First-principles data

Y₅Pt₂Bi in I4/mcm, No. 140 by r2SCAN => colour CIELAB (L*) 70, colour CIELAB (a*) 9, colour CIELAB (b*) 5, colour CIELAB (C*) 10
Mg₈Cu in I4/mmm, No. 139 by r2SCAN => colour CIELAB (L*) 96, colour CIELAB (a*) 0.00, colour CIELAB (b*) 0.00, colour CIELAB (C*) 0.00
La₈Ga₂Sn in C2/m, No. 12 by r2SCAN => colour CIELAB (L*) 83, colour CIELAB (a*) 0.00, colour CIELAB (b*) 0.00, colour CIELAB (C*) 0.00
CaAlB₁₄ in Imma, No. 74 by r2SCAN => colour CIELAB (L*) 54, colour CIELAB (a*) 1, colour CIELAB (b*) -7, colour CIELAB (C*) 7
WFe₄Zn in F4̄3m, No. 216 by r2SCAN => colour CIELAB (L*) 80, colour CIELAB (a*) -1, colour CIELAB (b*) -2, colour CIELAB (C*) 2
Sr₂AgIn in Fm3̄m, No. 225 by r2SCAN => colour CIELAB (L*) 75, colour CIELAB (a*) -6, colour CIELAB (b*) -6, colour CIELAB (C*) 8
LaPtAl₂Ge in I4mm, No. 107 by r2SCAN => colour CIELAB (L*) 78, colour CIELAB (a*) -1, colour CIELAB (b*) 2, colour CIELAB (C*) 2
SrRhPdBi2 in P21/m by r²SCAN+rVV10 => colour CIELAB (L*) 75, colour CIELAB (a*) 3, colour CIELAB (b*) 9, colour CIELAB (C*) 10
Ca₄AuAl in P2₁/m, No. 11 by r2SCAN => colour CIELAB (L*) 83, colour CIELAB (a*) -2, colour CIELAB (b*) 4, colour CIELAB (C*) 4
Eu₂Sc₂Ge₂O in I4/mmm, No. 139 by r2SCAN => colour CIELAB (L*) 69, colour CIELAB (a*) 4, colour CIELAB (b*) 1, colour CIELAB (C*) 4
La₂Pt₄Zn₃Ge in P4̄m2, No. 115 by r2SCAN => colour CIELAB (L*) 77, colour CIELAB (a*) 1, colour CIELAB (b*) 4, colour CIELAB (C*) 4
Ba₆Au₅Sb in Immm, No. 71 by r2SCAN => colour CIELAB (L*) 71, colour CIELAB (a*) -3, colour CIELAB (b*) 15, colour CIELAB (C*) 16
AcPt3Zn2 in P6/mmm by r2SCAN => colour CIELAB (L*) 80, colour CIELAB (a*) 1, colour CIELAB (b*) -1, colour CIELAB (C*) 2
TiNbMo₂ in P4/mmm, No. 123 by r2SCAN => colour CIELAB (L*) 79, colour CIELAB (a*) 1, colour CIELAB (b*) 1, colour CIELAB (C*) 1
Y₃Rh₈Sn in R3m, No. 160 by r2SCAN => colour CIELAB (L*) 85, colour CIELAB (a*) 1, colour CIELAB (b*) 9, colour CIELAB (C*) 10
CaAgAuSn in F4̄3m, No. 216 by r2SCAN => colour CIELAB (L*) 90, colour CIELAB (a*) -1, colour CIELAB (b*) 14, colour CIELAB (C*) 14